Calculated properties

interfacial N-vacancy–OH complex at the Si3N4/Si(001) heterojunction, 0.1 Å on the silicon side of interface no. 1 / DFT-HSE06 (remark: one site in one model; the passivant doesn't stay bonded at the defect) / net spin moment, q = -2 0.00 Bohr magnetons
NbC in Fm-3m, O trapped at a vacancy of Nb, O next to 5 Nb, host C displaced off the lattice sites, including the vacancy's formation, O taken from O2 gas, removed Nb referred to the pure element / PBEsol on rescaled r2SCAN geometries (remark: not checked against measurements; the defect's cell may have distorted, which slightly raises its energy) / dissolution energy neglecting zero-point vibrations 2.37 eV / ZPE-corrected solution energy (ZPE from r2SCAN) 2.38 eV
Zr substituting for Ni at the Σ5 (310)[001] symmetric tilt grain boundary in CsCl-type NiAl, GB doped with 1 Zr per 0.52 nm², tension along z (GB normal) at 0 K, εxx = εyy = 0, 112-site bicrystal, min. width 5.7 Å, inter-GB distance 13 Å, εzz referred to the undoped bicrystal length, σzz > 0 for tension / RPBE (remark: not fully relaxed) / normal stress at 17.25% strain 10.9 GPa / normal stress at 18% strain 10.8 GPa / normal stress at 21% strain 10.8 GPa / normal stress at 24% strain 10.4 GPa
In-Ga-O in the amorphous phase (In:Ga at. ratio 2:1), In atom (bonded to 6 O; to 5 O without the defect; 3.93 Å from the defect) at interstitial H (charge -1; as H on metal; nearest metals In at 1.8 Å, In at 2.0 Å, Ga at 2.7 Å, In at 3.5 Å and In at 3.6 Å) / LAK on r2SCAN geometries (remark: such values missed their lab check, which had only other elements; a learned potential made the glass; usually not the lowest form at this charge; includes a lasting rearrangement of the glass) / ¹¹⁵In nuclear quadrupole coupling constant (C_Q) 92 MHz
fluorinated rutile SnO2(110), with 9.3 F per nm², reaction Sn* + 4 F* + 2 HI(g) → Sn vacancy + SnF2I2(g) + 2 HF(g) at a top Sn atom (originally bonded to 5 O and 1 F), 1.29 nm² cell / RPBE//r2SCAN+rVV10 (remark: r2SCAN+rVV10 missed its lab check on which materials etch; sensitive to the slab's thickness) / overall energy of reaction per atom etched 1.32 eV
(001) face of monoclinic HfO2, reconstructed while bare and then modified by O-to-S exchange at 8.5 per nm², recoil ejection of HfS4 from the surface, outward-normal kick to the whole HfS4 group incl. shared ligands, 2 Hf-O and 7 S-Hf bonds to the surface, Hf 1.38 Å below the highest atom, 1.06 nm² cell, 0 K, one trajectory, 17.59 eV recoil, departing fragment = kicked atoms plus ligands that stayed on them, minus any that broke away / r2SCAN molecular dynamics / surface-normal kinetic energy of the escaping fragment at 16.07 fs 14.50 eV / surface-normal kinetic energy of the escaping fragment at 35.16 fs 9.59 eV / surface-normal kinetic energy of the escaping fragment at 57.25 fs 5.75 eV / surface-normal kinetic energy of the escaping fragment at 86.79 fs 4.46 eV / surface-normal kinetic energy of the escaping fragment at 119.79 fs 2.55 eV / surface-normal kinetic energy of the escaping fragment at 140.79 fs 2.11 eV
Pt on Si's site near the interface of HfO2/SiO2 on Si0.75Ge0.25(001) strained to Si, 3.1 Å into the Si0.75Ge0.25 from interface 1, the upper (001) face of Si0.75Ge0.25 against SiO2 / TASK (remark: one site in one model; shallow levels aren't counted) / lowest-energy charge state with the Fermi level at the Si0.75Ge0.25 valence band edge 0.00 e / stable charge state at the CBM of Si0.75Ge0.25 -2 e
Al(N(CH3)2)Cl2 adsorbed at the Al/Ru-terminated (110) face of RuAl / detailed balance with unit sticking on RPBE//rev-vdW-DF2 (remark: the same calculation in rev-vdW-DF2 missed its lab check on binding energies) / log10(kd/s⁻¹) for desorption at 200 °C 6.6 / log10(kd/s⁻¹) for desorption at 300 °C 8.6 / log10(kd/s⁻¹) for desorption at 400 °C 10.0
cyclo[CH2CH2CH2CHCH]* on D0₂₃-ZrAl3(110), Al termination / detailed balance with unit sticking on optB88-vdW//rev-vdW-DF2 (remark: the same calculation in rev-vdW-DF2 missed its lab check on binding energies) / log10(kd/s⁻¹) for desorption at 200 °C 6.7 / log10(kd/s⁻¹) for desorption at 300 °C 8.5 / log10(kd/s⁻¹) for desorption at 400 °C 9.8
bare α-quartz SiO2(0001), closed by siloxane bridges, band of the C-H stretch of CH3 bonded to N (one mode per cell) at the reacting site after the step SiMe3(NMe2) → SiMe3* + NMe2*, 1.4 nm² cell / rev-vdW-DF2 (remark: the product may have lower forms) / d_avg of the bonds involved in the stretching mode 1.094 Å
In-Ga-O in the amorphous phase (In:Ga at. ratio 1:1), Ga atom (bonded to 4 O at 1.81 to 1.88 Å), no defects, quench #5 / r2SCAN with semicore states (remark: such values missed their lab check; a learned potential made the glass; the sign means little, as η is near 1) / nuclear quadrupole coupling constant C_Q of ⁷¹Ga 15.2 MHz
GaAs (gallium arsenide), (Si_{As} + V_{As}) complex, total magnetic moment 0 μB for q = +2 and 1 μB for q = +1 / DD-r2SCAN + one-dimensional multiphonon theory with HSE06 coupling (remark: one charge is never the lowest (negative U); such values missed their lab check badly, and real capture can be far faster) / direct nonradiative multiphonon hole capture cross section at room temperature, initial charge state +1 2.1e-16 cm²